First-principles data

## Al<sub>2</sub>O<sub>3</sub>-on-GaN heterostructure with (0001) substrate orientation, N atom (bonded to 4 Ga at 1.89 to 1.96 Å; 3.4 Å from the defect's centre; 1.6 Å into the GaN from the interface at the Ga face (0001) of GaN) at an N vacancy with added F (charge 0; 0.4 Å into the GaN from the interface at the Ga face (0001) of GaN) in a stack
HSE results
remark: one small model of the interface; the glass has partly ordered
ground-state IAO charge of N: -0.86 e

## first transition state in the aqueous oxidation of the Si-Si bond of SiH(OH)2-SiH3 (a cluster model of silicon) by H2O2 with HF, 3 further explicit waters, etchant at 1 mol/L, its parts already together, multistep oxidation; at this point: Si-O forms and H transfer
ωB97M-V/SMD//B3LYP-D4 results
bond order (Wiberg) of the Si–Si linkage to the departing fragment: 0.91
q<sub>IAO</sub>(central Si): 1.19 e
IAO partial charge of the leaving silicon atom: 0.31 e
WBI of the forming Si–O bond: 0.36

## CH<sub>2</sub>N adsorbate on D0₂₃-type ZrAl<sub>3</sub>(110), Al termination
rev-vdW-DF2 results
sum of net atomic Bader charges over the adsorbate: -1.71 e
adsorption-induced work function change at a coverage of one adsorbate per 1.47 nm²: -0.10 eV
top harmonic vibrational frequency of the adsorbed species: 2985 1/cm

## a-InGaO (In:Ga = 1:5), Ga atom (with a share of the trapped electrons; neighbours O at 1.86, 1.90 and 1.98 Å; nearest metal Ga at 2.48 Å; 3.52 Å from the defect) at interstitial H (charge -1; as a hydroxyl; nearest metals Ga at 2.4 Å, Ga at 2.5 Å, In at 2.6 Å, Ga at 3.0 Å and Ga at 3.1 Å)
HSE06 on r2SCAN geometries results
remark: such values missed their lab check; a learned potential made the glass; metals trap two of the electrons, and in HSE06 such forms are almost never as stable as charge +1
gallium-71 quadrupolar coupling C_Q: 25.9 MHz
EFG asymmetry parameter η: 0.77

## C on Te's site beside a vacancy of Te across the layer in free-standing monolayer 2H-MoTe2
r2SCAN+rVV10 results
remark: a lower bound, as the guest's own compounds aren't counted; not checked against measurements
ΔH<sub>f</sub> of the neutral defect, Mo-rich, C referenced to graphite: 2.95 eV
ΔH<sub>f</sub> of the neutral defect, Te-rich, C referenced to graphite: 3.61 eV

## gaseous Ge(allyl)Cl3, name: (allyl)trichlorogermane
binary-encounter-Bethe (BEB) theory on Hartree-Fock orbitals with an ωB97M-V threshold results
remark: this method missed its lab check
maximum total EI cross section: 18.5 Å²

## interstitial N at the coincidence interface of Si-terminated CoSi2(111) with bcc Ta(110), most stable interstitial site, one solute atom per 1.22 nm², matched at 5:8 surface cells, rotated by 24.7°, Ta strained by 0.5% and -1.5%
r²SCAN results
remark: not checked against measurements; an idealized interface, with no sites tried inside the Ta
segregation energy from its most stable form, which pushes one Co off its site into an interstice, in bulk CoSi2 (negative if bound): -3.53 eV

## baddeleyite (ZrO<sub>2</sub>), osmium on the zirconium site (OsZr), charge +1, spin 3/2, about C1 symmetry, nucleus: Zr with 7 O at 2.04 to 2.35 Å, 3.38 Å from the atom with the most spin
DD-PBE0 on HSE06 geometries results
remark: not checked against measurements
⁹¹Zr nuclear quadrupole coupling constant (NQCC): -29.6 MHz

## interstitial O at the Σ27 35.4° asymmetric GB (1 -4 1)/(-11 -4 5) in fcc Ir, site 112 of 123, sorted from most to least stable with an ML potential, 1.06 solute atoms nm⁻²
LAK + Landauer transport results
remark: the same calculation in r2SCAN missed its lab check on pure metals' clean boundaries
impurity-induced excess boundary resistance (resistance × area): 0.116 fΩ m²
areal resistance: 0.765 fΩ m²
electron reflection coefficient R (mean), (1 -4 1) side incidence: 60.9 %
electron reflection coefficient R (mean), (-11 -4 5) side incidence: 60.1 %
area-normalised Landauer conductance, G/A: 0.7910 ×10¹⁵ S/m²

## a-InZnO (In:Zn = 5:1), In atom (bonded to 6 O; to 5 O without the defect; 2.82 Å from the defect) at interstitial H (charge +1; as a hydroxyl; nearest metals In at 2.7 Å, Zn at 2.7 Å, In at 2.8 Å, In at 2.9 Å and In at 3.2 Å)
r²SCAN results
remark: not checked against measurements; a learned potential made the glass; includes a lasting rearrangement of the glass; without the cell's charged background, about 0.2 eV higher per unit of positive charge; with the core hole its sign may differ
In 1s XPS binding energy shift (initial-state approximation) referenced to the mean of all In sites in the defect-free film: 0.00 eV
change in the atom's initial-state In 1s binding energy on introducing the defect: 0.00 eV

## a shorted capacitor of wurtzite Al0.67Sc0.33N (0001) between Ti-ended TiN(111) electrodes, 8 cation planes thick, ordered alloy with zigzag chains of the rarer cation, rock-salt TiN strained to fit the film, single domain, with Y in place of all the outermost cations at its top interface, polarized away from the top interface
PBEsol on r2SCAN+rVV10 geometries results
remark: not checked against measurements; the electrode is strained by up to 5.6%; carriers spilled into the film in r2SCAN+rVV10, so barriers and fields reflect a pinned band edge, not the interface
top-interface n-type SBH change from its stoichiometric value: -1.27 eV

## bare wz-ZnO(10-10) slab, etch step (*Cl)2(*O)2(*OH)Zn → the surface without it + ZnCl2(g) (ZnCl2 leaving; once the site has reacted with 2 HCl), simulation cell of 1.34 nm²
RPBE//r2SCAN+rVV10 results
remark: not checked against measurements
reaction energy (products separated): 1.65 eV